According to r2SCAN with semicore states, an O atom (bonded to 3 Ga at 1.86 to 1.94 Å) (the 3rd highest in coupling of 3 such) in Ga2O3 in the amorphous phase (pristine, quenched model 2) (remark: such values missed their lab check; a learned potential made the glass) has a quadrupole coupling C_Q of ¹⁷O of 5.72 MHz.
At the r2SCAN with semicore states level, an O atom (bonded to 4 Zn at 1.92 to 1.99 Å) in a-In–Ga–Zn–O with cation ratio In:Ga:Zn = 1:1:4 (pristine, quenched model 2) (remark: such values missed their lab check; a learned potential made the glass) shows a quadrupole coupling C_Q of ¹⁷O of -0.55 MHz.
At the LAK on r2SCAN geometries level, an O atom (bonded to 4 In and 1 Zn at 2.09 to 2.37 Å) in amorphous InGaZnO4 quenched at 3 K/ps (pristine, quenched model 7) (remark: such values missed their lab check; a learned potential made the glass; the sign means little, as η is near 1) shows a quadrupole coupling C_Q of ¹⁷O of -0.71 MHz.
According to LAK on r2SCAN geometries, an O atom (bonded to 3 In; to 4 In without the defect; 3.52 Å from the defect) at interstitial H (charge -1; as H on metal; nearest metals In at 1.9 Å, In at 2.0 Å, Ga at 3.0 Å, In at 3.1 Å and In at 3.4 Å) in amorphous In-Ga mixed oxide with a molar In-to-Ga ratio of 3:1 (remark: such values missed their lab check; a learned potential made the glass; usually not the lowest form at this charge; includes a lasting rearrangement of the glass) has a quadrupole coupling C_Q of ¹⁷O of -3.26 MHz.
According to LAK on r2SCAN geometries, an O atom (bonded to 2 Ga and 1 Zn; 3.67 Å from the defect) at an O vacancy holding one H (charge -1; as H on metal; the missing O was bonded to 1 In, 2 Ga and 1 Zn; nearest metals Ga at 1.8 Å, In at 2.0 Å, In at 2.2 Å, Zn at 2.5 Å and In at 3.2 Å) in amorphous In-Ga-Zn oxide (In:Ga:Zn = 1:2:1) (remark: such values missed their lab check; a learned potential made the glass; the structure isn't a minimum in HSE06; metals trap two of the electrons, and in HSE06 such forms are almost never as stable as charge +1) has a quadrupole coupling C_Q of ¹⁷O of 4.44 MHz.
According to DFT-r2SCAN, an O atom (bonded to 3 Zn; 3.46 Å from the defect) at an O vacancy holding one H (charge +1; as H on metal; the missing O was bonded to 2 In and 2 Zn; nearest metals In at 2.1 Å, In at 2.3 Å, Zn at 2.5 Å, Zn at 3.1 Å and In at 3.7 Å) in amorphous In-Ga-Zn oxide (In:Ga:Zn = 2:1:2) (remark: such values missed their lab check; a learned potential made the glass) has a quadrupole coupling C_Q of ¹⁷O of 4.31 MHz and a field-gradient asymmetry η of 0.52.
According to LAK on r2SCAN geometries, an O atom (bonded to 2 In and 2 Zn; 3.71 Å from the defect) at an O vacancy (charge +2; the missing O was bonded to 1 In and 3 Zn; nearest metals In at 2.1 Å, Zn at 2.3 Å, Zn at 2.5 Å, Zn at 2.8 Å and Ga at 3.4 Å) in a-In–Ga–Zn–O with cation ratio In:Ga:Zn = 1:1:2 (remark: such values missed their lab check; a learned potential made the glass) has a quadrupole coupling C_Q of ¹⁷O of -2.90 MHz.
At the HSE06 on r2SCAN geometries level, an O atom (bonded to 3 In and 1 Zn; 3.59 Å from the defect) at interstitial H (charge -1; as a hydroxyl; nearest metals In at 2.5 Å, Zn at 2.7 Å, In at 2.7 Å, In at 2.8 Å and Zn at 3.1 Å) in a-In–Ga–Zn–O with cation ratio In:Ga:Zn = 3:1:1 (remark: such values missed their lab check; a learned potential made the glass; it may ionize in a larger cell; metals trap two of the electrons, and in HSE06 such forms are almost never as stable as charge +1) shows a quadrupole coupling C_Q of ¹⁷O of 2.18 MHz.
At the LAK on r2SCAN geometries level, an O atom (bonded to 1 In, 1 Ga and 1 Zn; 3.70 Å from the defect) at an O vacancy (charge +2; the missing O was bonded to 2 In and 2 Zn; nearest metals Zn at 2.3 Å, In at 2.5 Å, Zn at 2.6 Å, In at 3.1 Å and In at 3.3 Å) in a-In–Ga–Zn–O with cation ratio In:Ga:Zn = 4:2:3 (remark: such values missed their lab check; a learned potential made the glass) shows a quadrupole coupling C_Q of ¹⁷O of 3.88 MHz.
According to r2SCAN with semicore states, an O atom (bonded to 1 In, 1 Ga and 2 Zn at 1.88 to 2.24 Å) in a-In–Ga–Zn–O with cation ratio In:Ga:Zn = 5:1:3 (pristine, quenched model 1) (remark: such values missed their lab check; a learned potential made the glass) has a quadrupole coupling C_Q of ¹⁷O of -3.12 MHz.
At the HSE06 on r2SCAN geometries level, an O atom (bonded to 4 Zn; 3.18 Å from the defect) at interstitial H (charge -1; as a hydroxyl; nearest metals In at 2.4 Å, Zn at 2.5 Å, Zn at 2.6 Å, Zn at 2.8 Å and Zn at 2.9 Å) in amorphous In-Zn mixed oxide with a molar In-to-Zn ratio of 1:3 (remark: such values missed their lab check; a learned potential made the glass; it may ionize in a larger cell; metals trap two of the electrons, and in HSE06 such forms are almost never as stable as charge +1; includes a lasting rearrangement of the glass) shows a quadrupole coupling C_Q of ¹⁷O of -2.18 MHz.
According to DFT-r2SCAN, an O atom (bonded to 2 In and 1 Ga; 2.85 Å from the defect) at an O vacancy holding one H (charge +1; as H on metal; the missing O was bonded to 4 In; nearest metals In at 2.0 Å, In at 2.1 Å, In at 2.2 Å, In at 2.8 Å and In at 3.7 Å) in a-In–Ga–Zn–O with cation ratio In:Ga:Zn = 4:1:1 (remark: such values missed their lab check; a learned potential made the glass) has a quadrupole coupling C_Q of ¹⁷O of 2.61 MHz and a field-gradient asymmetry η of 0.41.
According to HSE06 on r2SCAN geometries, an O atom (bonded to 2 In, 1 Ga and 1 Zn; to 1 In, 1 Ga and 1 Zn without the defect; 3.07 Å from the defect) at an O vacancy (charge +2; the missing O was bonded to 2 In and 1 Ga; nearest metals In at 2.2 Å, In at 2.5 Å, Ga at 3.0 Å, Ga at 3.1 Å and In at 3.3 Å) in a-In–Ga–Zn–O with cation ratio In:Ga:Zn = 3:1:2 (remark: such values missed their lab check; a learned potential made the glass; includes a lasting rearrangement of the glass; the sign means little, as η is near 1) has a quadrupole coupling C_Q of ¹⁷O of -2.06 MHz.
At the LAK on r2SCAN geometries level, an O atom (bonded to 3 In and 1 Ga; 2.83 Å from the defect) (the higher in coupling of 2 such) at an O vacancy holding one H (charge +1; as H on metal; the missing O was bonded to 4 In; nearest metals In at 2.0 Å, In at 2.3 Å, In at 2.6 Å, In at 2.7 Å and Ga at 3.4 Å) in a-In–Ga–Zn–O with cation ratio In:Ga:Zn = 10:1:1 (remark: such values missed their lab check; a learned potential made the glass) shows a quadrupole coupling C_Q of ¹⁷O of 2.80 MHz.
At the DFT-r2SCAN level, an O atom (bonded to 2 In and 1 Ga; 2.97 Å from the defect) (the lower in coupling of 2 such) at interstitial H (charge -1; as H on metal; nearest metals In at 1.9 Å, In at 2.0 Å, In at 2.8 Å, In at 3.1 Å and In at 3.4 Å) in a-In–Ga–Zn–O with cation ratio In:Ga:Zn = 2:2:1 (remark: such values missed their lab check; a learned potential made the glass; usually not the lowest form at this charge) shows a quadrupole coupling C_Q of ¹⁷O of 3.98 MHz and a field-gradient asymmetry η of 0.43.
According to DFT-r2SCAN, an O atom (bonded to 1 In, 1 Ga and 2 Zn; 2.81 Å from the defect) at an O vacancy holding one H (charge +1; as H on metal; the missing O was bonded to 2 In and 2 Zn; nearest metals Zn at 2.0 Å, In at 2.2 Å, In at 2.2 Å, Zn at 2.5 Å and Zn at 3.5 Å) in a-In–Ga–Zn–O with cation ratio In:Ga:Zn = 2:1:1 (remark: such values missed their lab check; a learned potential made the glass; the sign means little, as η is near 1) has a quadrupole coupling C_Q of ¹⁷O of -1.80 MHz and a field-gradient asymmetry η of 0.94.